Simulation summary

We ran r2SCAN+rVV10 on the V_Y⁰ defect in Y2AgS in #63 and found that its net moment change per monovacancy (ΔM_vac) is 0.00 μ_B.